Calculated properties

LAK gives a germanium-on-aluminum substitution (site 3 of 5) in InAl5Sb6 (Pm) (1 in 10) a calculated E_gap (HOMO-LUMO) of 0.000 eV.

BEEF-vdW gives SrCaGe (P31m) a calculated E_gap (HOMO-LUMO) of 0.182 eV.

DFT-HSE06 predicts that a calcium-on-lanthanum substitution in LaCuO3 (Ama2) (1 in 8) has a calculated E_gap (HOMO-LUMO) of 1.863 eV, a net spin magnetic moment per cell of 1 Bohr magnetons and a maximum local spin moment of 0.452 Bohr magnetons.

DFT (LDA) gives Y substituting for Ti in 1T-TiS2 (P-3m1) (1 in 9) a calculated E_gap (HOMO-LUMO) of 0.000 eV.

BEEF-vdW gives a chlorine-on-silicon substitution in C40 CrSi2 (1 in 18) a calculated E_gap (HOMO-LUMO) of 0.000 eV.

vdW-DF-cx predicts that Zr2TiSn2Se10 (P3m1) has a calculated E_gap (HOMO-LUMO) of 0.152 eV.

DFT-r2SCAN gives a neutral vacant phosphorus site in KPO2F2 (Pnma) (24-atom cell) a calculated E_gap (HOMO-LUMO) of 1.878 eV.

DFT-PBEsol predicts that an antimony-on-tin substitution in AgSnInSe3 (Cmcm) (1 in 6) has a calculated E_gap (HOMO-LUMO) of 0.000 eV.

WC predicts that a carbon-on-aluminum substitution (4-fold site) in brownmillerite-type Ca2Al2O5 (1 in 8) has a calculated E_gap (HOMO-LUMO) of 0.943 eV.

r2SCAN+D3(BJ)-ATM predicts that a carbon-on-phosphorus substitution (next to 1 Al and 3 Ga) in Ga2Al2NP3 (P3m1) (16.7% C) has a calculated E_gap (HOMO-LUMO) of 0.000 eV.

r2SCAN+rVV10 gives Cr substituting for Cu in Cu3N (Pm-3m) (1 in 24) (remark: doubtful: the moment doesn't fit the electron count, so bands are partly filled on this k-mesh) a calculated E_gap (HOMO-LUMO) of 0.000 eV.

TPSSh gives a neutral Sn vacancy in SnZrCl6 (R-3) (32-atom cell) a calculated E_gap (HOMO-LUMO) of 1.423 eV.

DFT-HSE06 gives a neutral vacant gallium site (next to 3 As and 1 Sb) in In4Ga3As6Sb (R3m) (42-atom cell) a calculated E_gap (HOMO-LUMO) of 0.000 eV.

GFN1-xTB (tight binding) gives a palladium-on-silicon substitution (site 7 of 7) in 21R-SiC (R3m) (14.3% Pd) a calculated E_gap (HOMO-LUMO) of 0.000 eV.

DFT-HSE06 predicts that S substituting for Se (site 4 of 4) in PbSnSe2 (P2/m) (1 in 16) has a calculated E_gap (HOMO-LUMO) of 0.041 eV.

optPBE-vdW gives a neutral Bi vacancy (site 1 of 3) in Bi3SbSeTe5 (Cm) (30-atom cell) a calculated E_gap (HOMO-LUMO) of 0.000 eV.